B2NP (R3m) by GGA-PBE => elastic stiffness constant C13 68.03 GPa, elastic stiffness constant C33 597.1 GPa, elastic stiffness constant C44 183.1 GPa, polycrystalline Poisson's ratio ν (Hill average) 0.160, empirically predicted hardness H_V 28.21 GPa, longitudinal sound speed in the polycrystalline material 12.17 km s⁻¹
tin cadmium fluoride (SnCdF4) (R-3m, rhombohedral) by GGA-PBEsol => elastic stiffness constant C13 80.90 GPa, elastic stiffness constant C33 136.2 GPa, elastic stiffness constant C44 33.64 GPa, polycrystalline Poisson's ratio ν (Hill average) 0.393, longitudinal sound speed in the polycrystalline material 4.627 km s⁻¹, v_t (polycrystal) 1.944 km s⁻¹
B4N3P (P-6m2, hexagonal) by DFT-LDA => elastic stiffness constant C13 -0.39 GPa, elastic stiffness constant C33 29.82 GPa, elastic stiffness constant C44 5.54 GPa, polycrystalline Poisson's ratio ν (Hill average) 0.251
B2Te5 (I4/m) by GGA-PBE => elastic stiffness constant C13 6.82 GPa, elastic stiffness constant C33 100.2 GPa, elastic stiffness constant C44 14.58 GPa, polycrystalline Poisson's ratio ν (Hill average) 0.117, longitudinal sound speed in the polycrystalline material 2.759 km s⁻¹, v_t (polycrystal) 1.817 km s⁻¹
lead tin chloride (PbSnCl4) (R-3m, rhombohedral) by rev-vdW-DF2 => elastic stiffness constant C13 15.33 GPa, elastic stiffness constant C33 16.12 GPa, elastic stiffness constant C44 9.60 GPa, polycrystalline Poisson's ratio ν (Hill average) 0.317
MgZnSe2 (P3m1) by GGA-PBE => elastic stiffness constant C13 31.71 GPa, elastic stiffness constant C33 89.27 GPa, elastic stiffness constant C44 16.37 GPa
Cd5MgS5Se (P31m) by GGA-PBEsol => elastic stiffness constant C13 43.17 GPa, elastic stiffness constant C33 90.78 GPa, elastic stiffness constant C44 14.76 GPa, polycrystalline Poisson's ratio ν (Hill average) 0.369, longitudinal sound speed in the polycrystalline material 4.200 km s⁻¹, v_t (polycrystal) 1.914 km s⁻¹
WSiC2 (P3m1) by GGA-PBE => elastic stiffness constant C13 119.0 GPa, elastic stiffness constant C33 482.4 GPa, elastic stiffness constant C44 78.98 GPa, polycrystalline Poisson's ratio ν (Hill average) 0.280, longitudinal sound speed in the polycrystalline material 6.725 km s⁻¹, v_t (polycrystal) 3.718 km s⁻¹
BAlAsSb (R3m) by PBE+D3 => elastic stiffness constant C13 31.51 GPa, elastic stiffness constant C33 189.4 GPa, elastic stiffness constant C44 45.91 GPa, polycrystalline Poisson's ratio ν (Hill average) 0.212, empirically predicted hardness H_V 8.330 GPa, longitudinal sound speed in the polycrystalline material 5.704 km s⁻¹
Ni-Zn compound NiZn (P4/mmm, tetragonal), on the lattice of PdZn by GGA-PBEsol => elastic stiffness constant C13 52.29 GPa, elastic stiffness constant C33 83.67 GPa, elastic stiffness constant C44 58.40 GPa, maximum atom-resolved spin moment 0.000 μ_B, polycrystalline Poisson's ratio ν (Hill average) 0.248, longitudinal sound speed in the polycrystalline material 3.892 km s⁻¹
Al3As2Sb (P3m1, trigonal) by SCAN => elastic stiffness constant C13 34.21 GPa, elastic stiffness constant C33 138.4 GPa, elastic stiffness constant C44 35.18 GPa, polycrystalline Poisson's ratio ν (Hill average) 0.254, empirically predicted hardness H_V 6.007 GPa, longitudinal sound speed in the polycrystalline material 5.550 km s⁻¹
CuAu-I ordered InGaAs2 (P-4m2) by PBE+D3 (remark: doubtful) => elastic stiffness constant C13 43.50 GPa, elastic stiffness constant C33 87.18 GPa, elastic stiffness constant C44 40.23 GPa